crystal  space group  system  functional  remark  result
amorphous mixed oxide of indium, gallium and zinc in the atomic proportions 4:1:1  -  O atom (neighbours Zn at 2.01 Å (which has 4 O), In at 2.16 Å (6 O), In at 2.17 Å (7 O), In at 2.44 Å (6 O)), defect-free, quenched sample 4, 1 eV broadening, energy scale calibrated to ZnO's measured peak  r2SCAN with half a core hole  not checked against measurements; a learned potential made the glass  O K-edge XANES peak height (absolute cross section, peak 1 of 3) 1.21 Mb; X-ray absorption cross-section σ at the 2nd of 3 O K-edge peaks 0.89 Mb; absolute height of the 3rd of 3 oxygen K-edge absorption peaks 0.56 Mb
Rh  Fm-3m  free-standing 1.1 nm thick (111) film, 5 atomic layers, with 8 N atoms/nm² adsorbed in an ordered layer on the top face, 300 K, current along [10-1]  RPBE on rescaled r2SCAN geometries  not checked against measurements; functionals differ widely on its moments  ballistic conductance per unit width at E − E_F = -0.2 eV 21.0 G₀/nm; ballistic conductance per unit width at E − E_F = -0.1 eV 23.1 G₀/nm; ballistic conductance per unit width at E − E_F = +0.1 eV 20.7 G₀/nm; ballistic conductance per unit width at E − E_F = +0.2 eV 20.2 G₀/nm
InGaZnO4 with an amorphous structure  -  O atom (bonded to 2 In and 1 Ga at 1.82 to 2.19 Å), defect-free, quenched sample 8  LAK on r2SCAN geometries  such values missed their lab check; a learned potential made the glass  oxygen-17 quadrupolar coupling C_Q 4.50 MHz
dissociation of adsorbed CH2N into CH2* and N* on Si-terminated TaSi2(10-12)  -  -  harmonic transition-state theory on r2SCAN+rVV10//rev-vdW-DF2  the same calculation in rev-vdW-DF2 missed its lab check on barriers; the surface itself rearranges  log10 of the rate constant of the forward reaction in s⁻¹ at 200 °C 3.8; log10 of the rate constant of the forward reaction in s⁻¹ at 300 °C 5.4; log10 of the rate constant of the forward reaction in s⁻¹ at 400 °C 6.6; 300 °C reverse rate constant per site at unit coverages, log10(k/s⁻¹) -0.4
the reaction CHCHCHCC* + O* → CCHCHCC* + OH* on Ru(10-11)  -  -  RPBE//rev-vdW-DF2  not checked against measurements  surface reaction energy ΔE, each adsorbate in its own cell 0.24 eV
MoO2Br2* → MoOBr2* + O* on Mo(110) precovered with 10.7 H/nm²  -  1.12 nm² cell  harmonic transition-state theory on RPBE//rev-vdW-DF2  the layer rearranges into a higher form than its reference, and a lower one may exist; may be too fast, as any rise to the separated fragments isn't counted  log10 of the reactive uptake coefficient at 300 °C, excluding site blocking by the layer 0.0
wurtzite Al0.75Sc0.25N alloyed with La at 16.7% of the cation sites  -  (0001) film at +3% biaxial strain, one quasi-random Al28Sc12La8N48 cell  PBEsol  the same calculation in r2SCAN+rVV10 missed its lab check  kt² 26.0 %
Y/Nb co-substituted Pca2₁ HfO2 (Y on 12.5% of cation sites, Nb on 12.5% of cation sites)  -  stress-free, one quasi-random Hf24Y4Nb4O64 cell, lowest unconstrained path found for polarization reversal in 32 formula units  r2SCAN+rVV10  -  V‡ per cation site 33.78 Å³; computed energy gap (at the transition state) 3.56 eV
amorphous mixed oxide of indium, gallium and zinc in the atomic proportions 1:2:1  -  O atom (neighbours Ga at 1.85 Å (which has 4 O), Ga at 1.86 Å (3 O), Zn at 2.02 Å (4 O); 3.07 Å from the defect) at an O vacancy (charge +1; the missing O was bonded to 3 Ga; nearest metals Ga at 1.7 Å, Ga at 2.7 Å, Ga at 3.2 Å, Zn at 3.3 Å and Zn at 3.4 Å)  r²SCAN  not checked against measurements; a learned potential made the glass; this form is never the stable one in HSE06  ¹⁷O isotropic hyperfine coupling constant -65.4 MHz; ¹⁷O HFC tensor principal value of least magnitude -52.7 MHz; ¹⁷O hyperfine coupling A_yy (intermediate-magnitude principal value) -52.7 MHz; ¹⁷O hyperfine coupling A_zz (largest-magnitude principal value) -90.9 MHz
CN(ads) on RuSi(110) (CsCl structure type), mixed Ru–Si termination  -  0.97 nm² cell  optB88-vdW//rev-vdW-DF2  not checked against measurements; the surface itself rearranges; at best metastable in rev-vdW-DF2  ΔE_f per adsorbate at θ = 12.3 nm⁻² (ref. CH4(g), NH3(g), H2(g)) 3.15 eV
Cu(100) (clean surface)  -  ordered monolayer of the phosphonic acid C6H7O3P (R-PO(OH)2 → RPO3H* + ½ H2, R = phenyl), 4.51 molecules per nm², 2 per cell  optB88-vdW on rev-vdW-DF2 geometries  not checked against measurements; noisy by about 0.05 eV  substrate workfunction (WF) before SAM deposition 4.83 eV
gas-phase dissociation AlBr3(py)⁻ → AlBr2(py) + Br⁻  -  py: pyridine  ωB97M-V//ωB97X-D3(BJ)  not checked against measurements  energy of dissociation at 0 K 2.84 eV
4H-silicon carbide  -  (Cl_C + V_C) complex, 4H polytype, charge +2, spin 1/2, on the quasi-cubic site of C and the quasi-cubic site of C, about C1 symmetry, nucleus: Si with 3 C at 1.87 to 1.90 Å and 1 Si at 2.65 Å, with the most spin  HSE06  the isotropic part lacks core polarization  Si-29 contact hyperfine constant -247 MHz; ²⁹Si anisotropic HFCC A_aniso (A∥ = A_iso + 2A_aniso) -32.5 MHz
Al2O3/SiO2 on Si(001)  -  O atom (bonded to 2 Si at 1.62 to 1.63 Å with an angle of 114°; 1.9 Å into the amorphous SiO2 from the SiO2/Al2O3 interface nearest the channel's upper face) in a stack  HSE06  one small model of the interface  IAO atomic charge of oxygen in the electronic ground state -0.91 e
amorphous mixed oxide of indium, gallium and zinc in the atomic proportions 10:1:1  -  O atom (bonded to 3 In at 2.08 to 2.17 Å) (the lower in coupling of 2 such), defect-free, quenched sample 4  r2SCAN with semicore states  such values missed their lab check; a learned potential made the glass  oxygen-17 quadrupolar coupling C_Q 4.31 MHz
first intermediate in the NH3-assisted hydrolysis of the Si-N bond of the silicon nitride cluster model Si(NHSiH3)2(OH)-NHSiH3 in aqueous solution  -  3 further explicit waters, etchant at 1 mol/L, associative path; at this point: adduct  B3LYP-D4/C-PCM  -  Si–N(leaving group) distance 1.743 angstrom
isolated neutral He–Ca diatomic system  -  lowest electronic state found, spin-unrestricted  scalar-relativistic r2SCAN  -  ⟨S²⟩ at 0.6 Å 0.00; ⟨S²⟩ at 0.7 Å 0.00; ⟨S²⟩ at 0.8 Å 0.00; ⟨S²⟩ at 0.9 Å 0.00; ⟨S²⟩ at 1 Å 0.00; ⟨S²⟩ at 1.1 Å 0.00
rock-salt magnesium oxide  -  Bi_Mg, charge +1, no free-carrier scattering, 1e20 defects/cm³  r2SCAN + T-matrix and Boltzmann transport  this method missed its lab check on dopants that give free carriers; the defect's scattering is probably a little low  lattice thermal conductivity (T = 300 K, boundary mean free path Λ_b = 20 nm) 15.0 W/mK; lattice thermal conductivity (T = 300 K, boundary mean free path Λ_b = 100 nm) 21.6 W/mK; lattice thermal conductivity (T = 300 K, boundary mean free path Λ_b = 1000 nm) 26.9 W/mK
silicon (100)-(2×1) surface, dimer dangling bonds each saturated by one H  -  reaction Si-H* + Hf(MeCp)2Me(OMe) → Si-Hf(MeCp)2(OMe)* + CH4 (ligand exchange on a hydrogen-ended surface), 1.18 nm² cell  RPBE//r2SCAN+rVV10  not checked against measurements  adsorption energy of the reactant before it reacts (negative values mean binding) 0.48 eV; reaction energy ΔE, separated reactants → separated products 0.03 eV; reaction energy at the most stable site found, from separated reactants to separated products -0.09 eV; reaction energy ΔE, separated reactants → adsorbed products (before desorption) 1.02 eV
clean C54-TiSi2(001) slab  -  N atom (in C2H6NSn; bonded to 2 C and Sn) of reacted Sn(NMe2)4 (split into C2H6NSn (on Si and Ti), 2 × C2H6N (on Ti) and C2H6N (on Si)), coverage 0.64 per nm²  r2SCAN ΔSCF on r2SCAN+rVV10 geometries  not checked against measurements; the thin slab distorts; the surface is metastable, as it has a lower form; other products may be lower  N 1s core-level shift (CLS) from N bonded to 2 C and one Sn in the isolated Sn(NMe2)4 molecule, aligned to the vacuum level by adding the adsorbate-free slab's work function -1.82 eV; initial-state ΔBE of N 1s (reference: N bonded to 2 C and Sn in Sn(NMe2)4 vapor, work function of the adsorbate-free surface added) 0.23 eV; final-state (screening) part of the N 1s shift (relative to N bonded to 2 C and Sn in gaseous Sn(NMe2)4, after adding the adsorbate-free surface's work function) -2.05 eV
InPd2Y2  P4/mbm  r2SCAN structure  r2SCAN with spin–orbit coupling  -  v_F (Fermi-surface average) 4.90 ×10⁵ m/s
TiO2 in the anatase structure with Ti-site substitution of 4 Ce per 8 f.u.  -  one quasi-random cell, stress-free  LDA  the same calculation in r2SCAN+rVV10 missed its lab check; the rutile cell is partly reconstructed; the anatase cell is probably only metastable; the anatase cell is partly reconstructed; these methods wrongly put other TiO2 phases below rutile  total-energy difference (this phase minus rutile) -137.9 meV per formula unit
a shorted capacitor of polar (Pca21) Hf0.5Zr0.5O2 (001) between Zr-ended ZrN(111) electrodes  -  8 cation planes thick, ordered alloy, rock-salt ZrN strained to fit the film, abrupt single-domain model, polarization counted from cubic fluorite, at the interface that the polarization points toward  r2SCAN+rVV10  not checked against measurements; the electrode is strained by up to 6.7%; the film reconstructed here  out-of-plane separation Δz between the film's outermost cations and the electrode's terminating plane 2.73 angstrom; interface-plane rumpling on the electrode side 0.30 angstrom; net charge of the nearer electrode half by Bader partitioning, normalised to interface area 5.59 e/nm²; mean Bader charge on the outermost oxygen atoms of the film -1.40 e; height of the film's outermost O atom relative to its last cation plane 1.40 angstrom
amorphous HfO2 with 6.7 OH per nm²  -  tricarbonyl(trimethylenemethane)ruthenium adsorbed on a full inhibitor layer of aniline (bound by aniline + OH* → C6H6N* + H2O; 4.2 per nm²), 1.19 nm² cell  transition-state theory on optB88-vdW//r2SCAN+rVV10  not checked against measurements; one patch of a glass that a learned potential made; with estimated vibrations  log10 of the rate coefficient for molecular desorption in s⁻¹ at 150 °C 11.4; log10 of the rate coefficient for molecular desorption in s⁻¹ at 250 °C 12.6